First-principles data

An O atom (bonded to 1 In and 3 Zn; 3.17 Å from the defect) at an O vacancy holding one H (charge -1; as H on metal; the missing O was bonded to 2 In and 2 Zn; nearest metals Zn at 2.1 Å, In at 2.2 Å, In at 2.3 Å, Zn at 2.8 Å and Zn at 3.0 Å) in amorphous In-Zn oxide (In:Zn = 1:3) was studied in HSE06 on r²SCAN geometries (remark: such values missed their lab check; a learned potential made the glass; it may ionize in a larger cell; metals trap two of the electrons, and in HSE06 such forms are almost never as stable as charge +1; the sign means little, as η is near 1), where its ¹⁷O NMR quadrupolar coupling parameter C_Q equals 2.35 MHz.

An O atom (bonded to 1 Ga and 2 Zn at 1.81 to 1.92 Å) (the higher in coupling of 2 such) in a-Ga-Zn-O (cation ratio Ga:Zn = 1:5) (quenched structure 6, no defects) was studied in r2SCAN meta-GGA (remark: such values missed their lab check; a learned potential made the glass), where its ¹⁷O NMR quadrupolar coupling parameter C_Q equals 4.29 MHz and its EFG asymmetry parameter η equals 0.31.